Calculated properties

Formula; Space group; System; Theory; Remark; Formation energy [eV]
Pb7F12Cl2; P-6; neutral F vacancy (V_F) (1-fold site), pure-element reservoirs, 42-atom supercell; HSE06; -; 5.0
Ca4La2As3O2; I4/mmm; neutral H in an interstitial position (H_i), pure-element reservoirs, 44-atom supercell; HSE06; doubtful: it includes the strain energy of another functional's geometry; -0.7